DFT results

r²SCAN gives the As_Si-Cl_C associate in 4H-silicon carbide (on a hexagonal Si lattice site and a quasi-cubic C lattice site, total spin moment 1 μB in the +3 charge state and 0 μB in the +2 charge state) (remark: the pair isn't bound at some charges) a mass-weighted displacement ΔQ between charge states +3 and +2 of 2.12 amu^½ Å and a largest atom displacement on changing charge state, +3/+2 of 0.23 Å.
DD-r2SCAN predicts that the Hf_Si-Va_N associate in β-silicon nitride (at the N site with 3 Si neighbors (average distance 1.73 Å), spin moment 0 μB in the +3 charge state and 1 μB in the +2 charge state, with the +2 charge state in a metastable structure) (remark: one charge is never the lowest (negative U)) has a mass-weighted displacement ΔQ between charge states +3 and +2 of 3.79 amu^½ Å and a largest atom displacement on changing charge state, +3/+2 of 0.64 Å.
r²SCAN gives P on Ga's site in zinc-blende GaP (space group F-43m) (net spin 1 μB at charge +1 and 0 μB at charge 0) a mass-weighted displacement ΔQ between charge states +1 and 0 of 7.01 amu^½ Å and a largest atom displacement on changing charge state, +1/0 of 1.14 Å.
HSE predicts that Fe_i in gallium nitride (spin magnetic moments of 4 and 3 μB in charge states +2 and +1, respectively) has a mass-weighted displacement ΔQ between charge states +2 and +1 of 1.91 amu^½ Å and a largest atom displacement on changing charge state, +2/+1 of 0.13 Å.